Simulation summary

Formula, Space group, Case, observed, Functional, Result
Ga₂Al₄As₃Sb₃, Cm, -, -, PET-OMAD-S (machine-learned potential), polycrystalline shear modulus in the Voigt-Reuss-Hill approximation 31.02 GPa; Young's modulus (Voigt–Reuss–Hill average) 78.54 GPa; Poisson's ratio νH in the Hill approximation 0.266; HV (empirical estimate) 4.685 GPa; polycrystalline longitudinal elastic wave velocity vl 4.646 km/s; shear sound speed (polycrystalline) 2.624 km/s
ZrTiH4, C2/m, -2% biaxial strain in the (001) plane, -, MACE-MPA-0 (machine-learned potential), volume per atom 8 A^3/atom
SrN2, I4/mmm, -, -, DFT-PBEsol, lowest optical-branch frequency at the BZ center (negative for an imaginary mode) 245.3 cm^-1
AlTaO4, C2/c, -, "AlTaO4 (alumotantite, Pbcn): density 7.47 g/cm³", DFT-PBEsol, mass per unit volume 8.008 g/cm³; avg. NN distance rNN 1.846 Å; lattice constant a 6.346 Å; b lattice parameter 10.01 Å; unit cell dimension c 4.708 Å; lattice parameter β (conventional cell) 131.1 degrees
CoGe2, Cmce, +0.5% biaxial strain in the (001) plane, "unstrained CoGe2 (phase not stated): band gap 0 eV (metallic, no gap)", LDA (VWN), calculated electronic band gap 0.0 eV
Zr₂Br₃Cl₅, P1, (001)-plane biaxial strain: -2%, -, PBE+D3(BJ), strain energy per atom 2.321 meV per atom; mean in-plane stress (negative in compression) -0.576 GPa
HgCdSe₂, P3m1, -, -, PET-OMAD-S+D3(BJ) (machine-learned potential), volume per atom 28 A^3/atom
Zr₃Si₃N₈, R3, "+1% uniaxial deformation along [0001], cell otherwise fixed", -, DFT-PBE, avg. NN distance rNN 1.818 Å; shortest Si–X distance (X in the first shell) 1.716 Å; maximum first-shell bond length around silicon 1.834 Å